Computed values

At the DFT (PBEsol) level, a sheet of HfTiS<sub>4</sub> (+1% biaxial strain in its plane) shows an ionization potential of 6.19 eV. At the DFT (PBEsol) level, a sheet of AsSbSTe2 (-1.5% biaxial strain in its plane) (remark: doubtful) shows an ionization potential of 5.66 eV. According to DFT (PBE), a sheet of BiSbSTe2 has an ionization potential of 5.21 eV. At the DFT (PBE) level, a sheet of GeSnS4 shows an ionization potential of 6.48 eV. According to hybrid DFT (HSE06), a sheet of HfSeTe has an ionization potential of 4.83 eV. According to PBE+D4, a sheet of BiSbTe<sub>3</sub> (+0.75% uniaxial strain in its plane, at right angles to a shortest lattice vector) has an ionization potential of 5.13 eV. At the DFT (PBE) level, a sheet of SnPtS<sub>3</sub>Se (+6% uniaxial strain along a shortest lattice vector, other dimensions held) (remark: doubtful) shows an ionization potential of 6.22 eV. According to hybrid DFT (HSE06), a sheet of vanadium disulfide has an ionization potential of 6.70 eV. According to HSE06@PBE, a sheet of WMoS<sub>2</sub>Se<sub>2</sub> (+0.75% biaxial strain in its plane) has an ionization potential of 5.64 eV. According to SCAN, a sheet of BiSbSeTe<sub>2</sub> (-1% biaxial strain in its plane) has an ionization potential of 5.27 eV. According to DFT (PBE), a sheet of SnGeSe2 (-1% uniaxial strain along a shortest lattice vector) (remark: doubtful: the k-points may have missed a band edge, or a crossing of bands) has an ionization potential of 4.74 eV. At the PBE0@PBE level, a sheet of WMoS4 (on the lattice of WMoSe4) shows an ionization potential of 6.19 eV.